compound, symmetry, system, functional, remark, result, expt.
Mo2RuAl5, P4/mmm, "neutral Ru vacancy, 32-atom cell, from the pure elements", PET-MAD-S 1.6 (machine-learned potential), -, formation energy 0.57 eV, -
BaMnP, P4/nmm, "(100) surface, 5.7 Å film", DFT (PBEsol), -, surface energy 1.09 J/m², -
AgSi₂Bi₂As, Cc, -, DFT (r2SCAN), -, volume 28.0 Å³ per atom, -
MoAs₂(110) surface, C2/m, film 6.1 angstroms in thickness, DFT (r2SCAN), -, density of states within about 0.2 eV of the Fermi level 0.679 states/eV per atom, -
PtSn₂NbTe₄Se₄, P2/m, -, SCAN+rVV10, -, formation energy -0.33 eV per atom, -
CsInBr3, R-3, "(10-10) surface, 9.4 Å film", HISS, -, ionization energy 6.12 eV, -
ordered PtCoSi₀.₅Ge₀.₅, P4mm, "Al_{Si}, substitution level 1/4", hybrid DFT (HSE06), doubtful: it includes the strain energy of another functional's geometry, substitution energy -0.84 eV, -
ZnNiY₂, P4/mmm, -, DFT (PBEsol), -, lowest optical phonon at the zone centre (negative if imaginary) 95.33 cm⁻¹, -
chalcopyrite GaAgSe₂, -, "Cu_{Ag}, substitution level 1/10", r2SCAN+SOC, -, calculated widest gap near the Fermi level 0.706 eV; calculated gap between filled and empty levels 0.706 eV, undoped GaAgSe2 (I-42d): band gap = 1.83 eV (direct)
AuCa₅Si₂, Fmmm, "Na_{Ca} (site 2 of 3), substitution level 1/20", HISS, -, density of states within about 0.4 eV of the Fermi level 0.408 states/eV per atom, -
Al₂NiFe, P4/mmm, "Cu_{Ni}, substitution level 1/8", DFT (PBEsol), -, substitution energy 0.78 eV, -
ordered RuGe₀.₅Si₀.₅(110) surface, Fm3̄m, film 4.2 angstroms in thickness, hybrid DFT (HSE06), doubtful, density of states within about 0.2 eV of the Fermi level 0.454 states/eV per atom, -
NiAs-type PdTe, -, "Zr_{Pd}, substitution level 1/16", SevenNet-0 (machine-learned potential), -, substitution energy -1.35 eV, -
Bi₂HgRb₂Cs₂, R3̄m, -, DFT (PBEsol), doubtful, mean electronic relative permittivity 6.187; long-wavelength refractive index (mean over directions) 2.487, -
ordered AlP₀.₁₂₅As₀.₆₂₅Sb₀.₂₅, Cm, "V_{Al}⁰ (site 3 of 8), 32 atoms per supercell", BEEF-vdW, "doubtful: the moment doesn't fit the electron count, so bands are partly filled on this k-mesh", net spin moment of the cell 1.337 μB; largest spin moment on one atom 0.154 μB, -
SnPd₂Se₃, P3̄, "V_{Pd}⁰ (next to 4 Se and 2 Sn), 36-site supercell, all Δμ = 0 relative to the elemental phases", hybrid DFT (HSE06), doubtful: it includes the strain energy of another functional's geometry, formation energy 0.89 eV, -